Computed values

Ir2Te3Se3 [Pmn21] by r²SCAN+rVV10 -> total magnetic moment per atom 0.00 μB/atom
K5As4 [C2] by r²SCAN+rVV10 -> total magnetic moment per atom 0.00 μB/atom
Ti3WC4 [R-3m] by r²SCAN -> total magnetic moment per atom 0.00 μB/atom
RbYO2 [R-3m] by r²SCAN -> total magnetic moment per atom 0.00 μB/atom
Sr2TiGeO6 [Fm-3m] by r²SCAN -> total magnetic moment per atom 0.00 μB/atom
Ti3Cr2Si3 [P63/mcm] by r²SCAN -> total magnetic moment per atom 0.00 μB/atom
La3AsN [R-3] by r²SCAN (remark: the magnetic order is undecided) -> total magnetic moment per atom 0.31 μB/atom
Ni13Pt11 [I4/mmm] by r²SCAN -> total magnetic moment per atom 0.66 μB/atom
Cs12Ag6Bi5AuCl36 [P-1] by HSEsol -> total magnetic moment per atom 0.00 μB/atom
NaSc36As32Te8 [C2/m] by r²SCAN+rVV10 -> total magnetic moment per atom 0.00 μB/atom
Ni3InSn4Sb [P-3m1] by r²SCAN -> total magnetic moment per atom 0.00 μB/atom
CoOs3Si4 [Im-3m] by r²SCAN (remark: the magnetic order is undecided) -> total magnetic moment per atom 0.11 μB/atom
Cs2BaZn4Ga4Sb8O32 [P-4] by r²SCAN -> total magnetic moment per atom 0.00 μB/atom
Rb2Ba4Mn5TeO18 [R-3m] by r²SCAN+U (remark: the magnetic order is undecided) -> total magnetic moment per atom 0.10 μB/atom
CsCu3Sc12Ge3Te12 [P-62m] by r²SCAN (remark: the magnetic order is undecided) -> total magnetic moment per atom 0.07 μB/atom
ReIr7 [Fm-3m] by r²SCAN -> total magnetic moment per atom 0.00 μB/atom
Cs3K3Ba4Ta2O12 [F222] by r²SCAN+rVV10 -> total magnetic moment per atom 0.00 μB/atom
Zn8B12O25 [Cm] by r²SCAN+rVV10 -> total magnetic moment per atom 0.00 μB/atom
Cs11NaMg2Ge16 [P21] by r²SCAN -> total magnetic moment per atom 0.00 μB/atom
Ti2SnSeS4 [P21/c] by r²SCAN+rVV10 -> total magnetic moment per atom 0.00 μB/atom
Cu3Ga2Al2 [P4/mmm] by r²SCAN -> total magnetic moment per atom 0.00 μB/atom
scandium orthovanadate [C2/m] by r²SCAN+rVV10 -> total magnetic moment per atom 0.00 μB/atom
Rh2(SO4)3 [R-3] by r²SCAN+rVV10 -> total magnetic moment per atom 0.00 μB/atom
Mn15Co21Zn2 [P-1] by r²SCAN -> total magnetic moment per atom 2.12 μB/atom
Lu2Tc3Ge [P63/mmc] by r²SCAN -> total magnetic moment per atom 0.00 μB/atom
Mo3Ir3Ga [P63/m] by r²SCAN+rVV10 -> total magnetic moment per atom 0.00 μB/atom
Ni7Cu6AlGe2 [Pmmm] by r²SCAN -> total magnetic moment per atom 0.00 μB/atom
Sc12Co4IrSn [Immm] by r²SCAN (remark: the magnetic order is undecided) -> total magnetic moment per atom 0.00 μB/atom
tetragonal perovskite PbVO3 by r²SCAN+rVV10 -> total magnetic moment per atom 0.00 μB/atom
V2MoO7 [Pa-3] by r²SCAN -> total magnetic moment per atom 0.00 μB/atom
spinel trisilicon tetranitride by HSE -> total magnetic moment per atom 0.00 μB/atom
ScPt5Ge [P4/mmm] by LDA -> total magnetic moment per atom 0.00 μB/atom